rhombohedral cesium trichlorogermanate (R3m)
functional: r2SCAN+rVV10
electron density of states mass: 1.1 m_e
effective density of conduction states at 300 K: 2.8e+19 per cm³
distance to the next conduction band: 0.00 eV
hole mass: 0.25 m_e
hole density of states mass: 0.24 m_e
effective density of valence states at 300 K: 3e+18 per cm³

Sr3V2O3S4 (P6_3)
functional: r2SCAN
effective density of valence states at 300 K: 4.1e+20 per cm³
distance to the next valence band of its spin: 0.00 eV
distance to the valence top of the other spin: 0.78 eV

Cu2GaAlSe2S2 (C2)
functional: GW (G0W0 from r2SCAN)
quasiparticle weight at valence top: 0.72
quasiparticle weight at conduction bottom: 0.79

Cs2Pb(NO3)2Cl2 (I4_1/amd)
functional: r2SCAN
distance to the next valence band: 0.00 eV

RbBS3 (P2_1/c)
functional: r2SCAN
bulk over shear modulus: 1.72
longitudinal sound speed: 3.52 km/s
transverse sound speed: 2.02 km/s
mean sound speed: 2.24 km/s
Debye temperature: 231 K
minimum lattice thermal conductivity: 0.51 W/(m K)

Mg5Pd4Zn (P4/mmm)
functional: r2SCAN
shear modulus: 32.1 GPa
Young's modulus: 86.2 GPa
Poisson ratio: 0.34
density: 6.36 g/cm³
hydrostatic bulk modulus: 90.6 GPa
universal anisotropy index: 5.9

Mg3Rh2CuIn3 (P-62m)
functional: r2SCAN
resistivity times mean free path along worst axis: 14.0 ×10⁻¹⁶ Ω m²

Hf3Pd2N (Cmmm)
functional: r2SCAN
states at the Fermi level per eV per atom of its element (Hf 5d): 0.86
states at the Fermi level per eV per atom of its element (Pd 4d): 0.23
states at the Fermi level per eV per atom of its element (N 2p): 0.081

Au3In (I4/mmm)
functional: r2SCAN
states at the Fermi level: 0.29 per eV per atom

Ag(VO)2(PO4)2 (P21/c)
functional: r2SCAN+U
Neel temperature: 2.1 K
mean field temperature: 9.9 K
Curie Weiss temperature: -8.9 K

La6Ru2Au (C2/m)
functional: r2SCAN
elastic constant (C46): 0.6 GPa

Ac3ZnFe2O9 (P-3m1)
functional: r2SCAN+U
nearest neighbours (Fe–O): 1.93 Å
nearest neighbours (Zn–O): 2.03 Å
nearest neighbours (Ac–O): 2.79 Å

SrFeRhSi2 (I-4m2)
functional: r2SCAN
mean Bader charge (Sr): 1.37 e
mean Bader charge (Fe): 0.02 e
mean Bader charge (Rh): -1.19 e
mean Bader charge (Si): -0.10 e

UHSI (R3m)
functional: r2SCAN+rVV10 shifted to the HSE06 gap
theoretical onset above band gap: 0.28 eV
onset of direct absorption at 10 per μm: 2.71 eV
direct absorption at 589 nm: 0.00 per μm
efficiency of an ideal solar cell 0.5 μm thick by direct absorption: 8.2 %

Gd2Te4SO14 (P-1)
functional: r2SCAN
field gradient Vzz (S): -1.39 ×10²¹ V/m²
field gradient's asymmetry (S): 0.64
quadrupole coupling size (S): 2.33 MHz
highest NQR line (S): 1.24 MHz

CaIr2Ga5 (Immm)
functional: r2SCAN
resistivity times mean free path along worst axis: 21.5 ×10⁻¹⁶ Ω m²